[r²SCAN with half a core hole] amorphous In-Ga oxide (In:Ga = 1:5), O atom (neighbours Ga at 1.85 Å (which has 5 O), Ga at 1.88 Å (5 O), Ga at 1.94 Å (4 O); 2.62 Å from the defect) at an O vacancy (charge 0; the missing O was bonded to 3 Ga; nearest metals Ga at 1.5 Å, Ga at 1.6 Å, Ga at 2.1 Å, Ga at 3.3 Å and Ga at 3.4 Å), 1 eV broadening, energy scale calibrated to ZnO's measured peak (remark: not checked against measurements; a learned potential made the glass): σ_peak (O K-edge absorption, 1st of 3 peaks) = 1.16 Mb, cross section at the 2nd of 3 maxima in the O K-edge NEXAFS = 0.73 Mb, absolute height of the 3rd of 3 oxygen K-edge absorption peaks = 0.67 Mb
[r²SCAN with half a core hole] InGaZnO4 (amorphous, quench rate = 3 K/ps), O atom (neighbours Ga at 1.88 Å (which has 4 O), Ga at 2.03 Å (5 O), In at 2.12 Å (5 O); 2.09 Å from the defect) at an O vacancy (charge +2; the missing O was bonded to 1 In, 1 Ga and 2 Zn; nearest metals Ga at 1.9 Å, In at 2.1 Å, Zn at 2.5 Å, Zn at 2.5 Å and In at 3.7 Å), broadened by 1 eV, energy scale aligned to the experimental peak of ZnO (remark: not checked against measurements; a learned potential made the glass): σ_peak (O K-edge absorption, 1st of 2 peaks) = 1.30 Mb, cross section at the 2nd of 2 maxima in the O K-edge NEXAFS = 0.65 Mb
[LAK with a full core hole on r²SCAN geometries] amorphous Ga-Zn-O with Ga:Zn = 2:1, O atom (neighbours Ga at 1.85 Å (which has 5 O), Zn at 1.88 Å (4 O), Zn at 1.95 Å (4 O)), undefected host, quenched structure no. 7, broadening width 1 eV, energies corrected to reproduce the experimental peak in ZnO (remark: not checked against measurements; a learned potential made the glass): σ_peak (O K-edge absorption, 1st of 4 peaks) = 1.12 Mb, cross section at the 2nd of 4 maxima in the O K-edge NEXAFS = 0.88 Mb, absolute height of the 3rd of 4 oxygen K-edge absorption peaks = 0.54 Mb, O K-edge absorption cross section at the 4th of 4 peaks = 0.40 Mb
[r²SCAN with half a core hole] amorphous In-Ga oxide (In:Ga = 1:2), O atom (neighbours Ga at 1.82 Å (which has 5 O), In at 2.10 Å (5 O), In at 2.21 Å (5 O)), defect-free, quenched sample 8, 1 eV broadening, energy scale calibrated to ZnO's measured peak (remark: not checked against measurements; a learned potential made the glass): σ_peak (O K-edge absorption, 1st of 4 peaks) = 1.23 Mb, cross section at the 2nd of 4 maxima in the O K-edge NEXAFS = 1.04 Mb, absolute height of the 3rd of 4 oxygen K-edge absorption peaks = 0.98 Mb, O K-edge absorption cross section at the 4th of 4 peaks = 0.37 Mb
[r²SCAN with half a core hole] amorphous In-Zn-O with In:Zn = 5:1, O atom (neighbours In at 2.02 Å (which has 5 O), In at 2.09 Å (5 O), In at 2.10 Å (3 O); 2.88 Å from the defect) at an O vacancy (charge 0; the missing O was bonded to 1 In and 2 Zn; nearest metals In at 1.7 Å, Zn at 1.7 Å, Zn at 2.6 Å, In at 3.5 Å and In at 3.6 Å), broadened by 1 eV, energy scale aligned to the experimental peak of ZnO (remark: not checked against measurements; a learned potential made the glass): σ_peak (O K-edge absorption, 1st of 4 peaks) = 1.04 Mb, cross section at the 2nd of 4 maxima in the O K-edge NEXAFS = 0.83 Mb, absolute height of the 3rd of 4 oxygen K-edge absorption peaks = 0.73 Mb, O K-edge absorption cross section at the 4th of 4 peaks = 0.46 Mb
[r²SCAN with a full core hole] amorphous In-Ga-Zn-O (In:Ga:Zn = 1:2:1), O atom (neighbours Ga at 1.84 Å (which has 4 O), In at 2.02 Å (4 O), In at 2.32 Å (6 O)), undefected host, quenched structure no. 6, broadening width 1 eV, energies corrected to reproduce the experimental peak in ZnO (remark: not checked against measurements; a learned potential made the glass): σ_peak (O K-edge absorption, 1st of 5 peaks) = 1.24 Mb, cross section at the 2nd of 5 maxima in the O K-edge NEXAFS = 0.66 Mb, absolute height of the 3rd of 5 oxygen K-edge absorption peaks = 0.76 Mb, O K-edge absorption cross section at the 4th of 5 peaks = 0.57 Mb, O K-edge absorption cross section at the 5th of 5 peaks = 0.45 Mb